Calculated properties

O-vacancy–F complex near the interface of SiO2 on Si0.5Ge0.5(001) at its own relaxed lattice constant, 0.0 Å into the amorphous SiO2 from interface 1; r2SCAN (remark: one site in one model; shallow levels aren't counted; its depth differs with its charge); lowest-energy charge state with the Fermi level at the Si0.5Ge0.5 valence band edge: 1 e; thermodynamically stable charge state at EF = E_CBM in Si0.5Ge0.5: -1 e